Calculations on the (101̄0) face of Mg₄Pt₂PdAu (#166) (5.2 Å thin film) with HSE yield a density of states within about 0.2 eV of the Fermi level of 0.275 states/eV per atom.

With GGA-PBEsol, we obtain for NiCuAl₂ (#225) (remark: without LO-TO splitting) a top optical phonon of 318 cm-1.

Calculations on the neutral sulfur vacancy (5-fold site) in BaCaZnS₃ (#63) (36-atom supercell, elemental reference states) with rMS-RPBEl (remark: doubtful: it includes the strain energy of another functional's geometry) yield a defect formation energy of 3.03 eV.

With TPSSh, we obtain for arsenic on the vanadium site (5-fold site) in vanadium pentoxide (#2) (1 out of 8) a calculated widest gap near the Fermi level of 2.379 eV and a calculated gap between filled and empty levels of 2.379 eV. As measured, undoped V2O5 (orthorhombic, Pmmn) has an optical gap of 2.2 eV (single crystal, optical absorption edge).

Calculations on a neutral nitrogen self-interstitial in NaBa₄B₃N₆ (#229) (28-atom supercell, elemental reference states) with r²SCAN yield a defect formation energy of 2.37 eV.

With HSE, we obtain for the (001) face of Hf₂Ni₂Zn₃ (#12) (11.6 Å thin film) a calculated band gap of 0.00 eV.

Calculations on a two-dimensional crystal of TaWS₃Se (#6) (N = 2 layers) with r2SCAN+D3(BJ) (remark: doubtful) yield a work function of 5.69 eV.

Calculations on Cu2ZnPbS4 (Pmn21) with WC yield a density of states within about 0.4 eV of the Fermi level of 0.475 states/eV per atom.

Calculations on CaIrGa₆ (#123) with LAK yield a density of states within about 0.4 eV of the Fermi level of 0.303 states/eV per atom.

With GGA-PBEsol, we obtain for P substituting for O in rock-salt BaO (Fm-3m) (1 in 16) a net spin moment of the cell of 1 μB and a largest spin moment on one atom of 0.532 μB.

Calculations on the (112̄0) face of Y₂CS (#194) (9.2 Å thin film) with r²SCAN yield a calculated smallest direct gap of 0.406 eV.

With LDA, we obtain for chlorine on the selenium site in La₂PtSe (#166) (1 out of 7) (remark: doubtful: it includes the strain energy of another functional's geometry) a substitution energy of -0.08 eV.